DFT results

[WC] ordered Mo₀.₅W₀.₅Ge₂ [Cmmm, #65]: density of states N(E) averaged over approximately E_F ± 0.2 eV = 0.260 states/eV per atom
[rSCAN] InAl₂ [P3̄m1, #164]: density of states N(E) averaged over approximately E_F ± 0.2 eV = 0.407 states/eV per atom, mean magnitude of the group velocity on the Fermi surface = 13.55 10⁵ m/s